First-principles data

Calculations on the reaction Ru(EtCp)2(g) + 28 O3(g) → Ru(s) + 14 CO2(g) + 9 H2(g) + 28 O2(g) with optB88-vdW//rev-vdW-DF2 (remark: this method missed its lab check, putting depositions too far uphill) yield an electronic contribution to the reaction energy of -92.87 eV, a reaction free energy at 200 °C with each gas at 1 bar of -108.30 eV, a reaction free energy at 300 °C with each gas at 1 bar of -111.29 eV and a reaction free energy at 400 °C with each gas at 1 bar of -114.24 eV.

Calculations on deposition of solid Mo from gaseous Mo(C6H6)2 and CH3CH(CH3)OH by Mo(C6H6)2 + 6 CH3CH(CH3)OH → Mo + 6 CH3C(CH3)O + 6 C2H4, with all other species gaseous with rev-vdW-DF2 (remark: this method missed its lab check, putting depositions too far uphill) yield an electronic contribution to the reaction energy of 4.31 eV, a reaction free energy at 200 °C with each gas at 1 bar of -1.07 eV, a reaction free energy at 300 °C with each gas at 1 bar of -2.05 eV and a reaction free energy at 400 °C with each gas at 1 bar of -3.03 eV.